DFT results

Formula, Case, Theory, Remark, Initial-state B 1s core-level binding energy shift relative to the pristine crystal for an atom 1.0 Å from the defect center [eV], "Initial-state B 1s core-level binding-energy shift relative to the perfect crystal, averaged over 2 atoms 2.0 Å from the defect center [eV]", "Initial-state B 1s core-level binding-energy shift relative to the perfect crystal, averaged over 2 atoms 2.1 Å from the defect center [eV]", "Initial-state ΔE_B(B 1s), defective minus perfect crystal, for a single atom 2.7 Å from the defect centre (lower signed value of 2 site types there) [eV]", "B 1s BE(defective) − BE(pristine), initial state only, single atom, higher-valued of 2 kinds of site at 2.7 Å from the defect centre [eV]"
zinc-blende BN, "complex of a missing N atom and C incorporated on the N sublattice, charge state 0", DFT-r2SCAN, "such values missed their lab check, which had only other elements", -0.72, -1.23, 0.43, -1.01, 0.41